Calculated properties

Q: What does rev-vdW-DF2 give for C(ads) on Mo(110) with an existing CO coverage of 12.5 nm⁻² (simulation cell of 1.12 nm² in the surface plane)?
A: The shortest C-Mo distance (adsorbate C, surface Mo) is 1.95 Å.